First-principles data

We ran mTASK on Ge2BiInTe5 (P3m1) and found that its density of states within about 0.4 eV of the Fermi level is 0.242 states/eV per atom.